Computed values

## a-HfO2 with F coverage of 6.7 nm⁻², C atom (bonded to 3 H and Al; C-Al 1.97 Å) of intact adsorbed AlMe2Cl, adsorbed at a surface density of 0.84 × 10¹⁴ per cm²
r²SCAN+rVV10 results
remark: one small patch, and a learned potential made the glass; the surface is metastable, as it has a lower form
length of the shortest carbon–hydrogen bond: 1.09 Å
C-H bond length (max): 1.10 Å
height h above the top non-H atom of the adsorbate-free slab: -0.6 Å